DFT results

single selenium atom on a suspended single-layer 1H-WS₂ membrane with one sulfur atom missing from its upper side by HSE06-D3(BJ) on r2SCAN+rVV10 geometries (remark: barely checked against measurements) => energy relative to an adatom on the pristine sheet (at its deepest site) -4.42 eV